## TaPt$_{2}$ (space group I4/mmm, #139)
r2SCAN-L results
density of states N(E) averaged over approximately E$_{F}$ ± 0.4 eV: 0.389 states/eV per atom

## PtSeTe (space group P2$_{1}$/m, #11)
rev-vdW-DF2 results
density of states N(E) averaged over approximately E$_{F}$ ± 0.2 eV: 0.348 states/eV per atom

## In$_{6}$AlSb$_{7}$ (space group R3, #146)
r2SCAN meta-GGA results
lattice constant a: 12.15 angstrom
cell parameter along the c axis: 11.25 angstrom

## 2H-ScCuO2 (space group P63/mmc), Nb substituting for Sc, 1 in 8
r2SCAN meta-GGA results
remark: doubtful
energy of substitution: 4.52 eV

## Cd$_{3}$S$_{2}$Te(10$\bar{1}$0) slab (space group P6$_{3}$mc, #186), 7.4 Å film
DFT-LDA results
CBM depth below vacuum: 4.50 eV

## CsVSe$_{3}$ (space group C222$_{1}$, #20)
DFT (PBEsol) results
atomic volume: 27.3 A^3/atom

## Ag$_{2}$CdGeS$_{4}$ (space group Pna2$_{1}$, #33), Au at the Cd position (AuCd), 1 in 4
PET-OMat-S (machine-learned potential) results
energy of substitution: 1.62 eV

## CsKCd2Sb2 (space group P-3m1), (11-20) surface, 7.2 Å film
HISS results
remark: doubtful: it includes the strain energy of another functional's geometry
surface energy: 0.41 J/m²

## La$_{8}$Co$_{3}$Pd (space group R$\bar{3}$m, #166)
DFT (PBEsol) results
ρ$_{calc}$: 6.806 g/cc
average nearest-neighbor distance: 2.743 angstrom
lattice constant a: 8.278 angstrom
cell parameter along the c axis: 17.20 angstrom
mean interatomic distance between palladium and its 6 nearest neighbouring atoms: 2.901 angstrom
mean interatomic distance between cobalt and its 6 nearest neighbouring atoms: 2.746 angstrom

## BaO$_{6}$Br$_{2}$ (space group C2/c, #15), neutral vacant Br site (VBr), 36-atom cell, from the pure elements
HSE06 hybrid DFT results
E$_{f}$: 0.92 eV

## VCoGe(100) slab (space group Pnma, #62), 14.9 Å film
r2SCAN+rVV10 results
density of states N(E) averaged over approximately E$_{F}$ ± 0.2 eV: 0.576 states/eV per atom

## Ti$_{4}$Zn$_{2}$AlGa$_{5}$ (space group Cm, #8)
DFT (PBEsol) results
heat of formation: -0.47 eV per atom

## Cd2Zn4S3Se3 (space group Cm)
r2SCAN+rVV10 results
absorption edge at α = 10 μm⁻¹: 3.217 eV
power reflection coefficient at 589 nm: 21.87 %
index of refraction at 589 nm: 2.748
extinction coefficient at 589 nm: 0.149
index of refraction at 193 nm: 2.379
extinction coefficient at 193 nm: 2.197

## Co$_{2}$CuSn$_{4}$(0001) slab (space group R$\bar{3}$m, #166), 8.7 Å film
HSE06 hybrid DFT results
work function: 4.16 eV

## Cd$_{4}$Hg$_{3}$Te$_{7}$ (space group Imm2, #44), neutral Cd self-interstitial (Cd$_{i}$), 28-atom cell
DFT (PBEsol) results
calculated energy separation between the highest filled and lowest empty states: 0.000 eV

## Ag$_{12}$Zn$_{3}$Al (space group P4/mmm, #123), neutral vacant Zn site (VZn) (site 2 of 2), 32-atom cell, from the pure elements
r2SCAN meta-GGA results
E$_{f}$: 0.67 eV